Formula  Space group  System  Method  Distance from the Pd atom to its nearest neighbour, N (charge +4) [Å]  Distance from the Pd atom to its nearest neighbour, B (charge +2) [Å]  Distance from the Pd atom to its nearest neighbour, B (charge +1) [Å]  Distance from the Pd atom to its nearest neighbour, B (charge 0) [Å]
Al7BN8  Cm, No. 8  palladium at an interstitial site, ordered alloy  r2SCAN  2.05  1.96  1.92  1.88